Simulation summary

r2SCAN meta-GGA gives the O_i⁰ defect in Ga4Al4N7As [Cm] (32-atom supercell, elemental reference states) an E_f of -0.84 eV.

r2SCAN+SOC gives the v_Ga⁰ defect (site 1 of 3) in ordered Ga0.5Al0.5As [Pm] (48-atom supercell, elemental reference states) (remark: doubtful: it includes the strain energy of another functional's geometry) an E_f of 4.13 eV.